monoclinic HfO2 in P21/c, osmium atom occupying a hafnium lattice site, net spin 3 μB at charge +1 and 2 μB at charge 0 by DD-r2SCAN (remark: the host also self-traps holes; such values missed their lab check) → full width at half maximum of the emission band at 0 K for hole capture at charge 0 0.52 eV